DFT results

Experimentally, TiB2 (P6/mmm) has a shear modulus of 263 GPa (isotropic average) and a Young's modulus of 540 GPa (ceramic, density 4.5 g/cm3). We ran r2SCAN on hexagonal titanium diboride and found that its shear modulus is 266 GPa and its Young's modulus is 596 GPa.
In the lab, CrN (Fm-3m) shows a Young's modulus of 400 GPa (298 K). When cubic chromium mononitride is calculated with r2SCAN, the shear modulus is 194 GPa and the Young's modulus is 468 GPa.
When Sc2Mn3Fe [Cmcm, orthorhombic] is calculated with r2SCAN, the shear modulus is 60 GPa and the Young's modulus is 142 GPa.
When V2Pd4Au3 [Immm] is calculated with r2SCAN, the shear modulus is 50 GPa and the Young's modulus is 136 GPa.
When Sb2Se2S [R-3m, rhombohedral] is calculated with r²SCAN+D4, the shear modulus is 21 GPa and the Young's modulus is 52 GPa.
We ran r²SCAN+U on LuMoO4 [C2/c, monoclinic] and found that its shear modulus is 80 GPa and its Young's modulus is 208 GPa.
As measured, Cr2O3 (R-3c) has a shear modulus of 123.2 GPa (α-Al2O3 type (trigonal), single crystal, 293 K, Hill average, ultrasonic pulse) and a Young's modulus of 276 GPa (possibly elevated). When α-chromic oxide is calculated with r²SCAN+U, the shear modulus is 120 GPa and the Young's modulus is 308 GPa.
We ran r²SCAN+rVV10 on ScHg2Sn [P4/mmm] and found that its shear modulus is 30 GPa and its Young's modulus is 79 GPa.
When Mn2HSBr [I4mm, tetragonal] is calculated with r²SCAN+rVV10, the shear modulus is 13 GPa and the Young's modulus is 35 GPa.
When Ca2ZrS4 [Pnma, orthorhombic] is calculated with r²SCAN+rVV10, the shear modulus is 35 GPa and the Young's modulus is 88 GPa.
We ran r²SCAN+U on SrV4O9 [P4/n, tetragonal] and found that its shear modulus is 40 GPa and its Young's modulus is 96 GPa.
When Nb5VS8 [Pbam, orthorhombic] is calculated with r2SCAN, the shear modulus is 79 GPa and the Young's modulus is 191 GPa.
We ran r²SCAN+U on LiZn2CoMn2O8 [C2221] and found that its shear modulus is 75 GPa and its Young's modulus is 198 GPa.
We ran r2SCAN on FeAlB [I41/amd, tetragonal] and found that its shear modulus is 107 GPa and its Young's modulus is 266 GPa.
We ran r²SCAN+U+rVV10 on BaFe2O3(OH)2·9H2O [P-1] and found that its shear modulus is 11 GPa and its Young's modulus is 29 GPa.
When WRe4C2N [P-6m2, hexagonal] is calculated with r2SCAN, the shear modulus is 252 GPa and the Young's modulus is 630 GPa.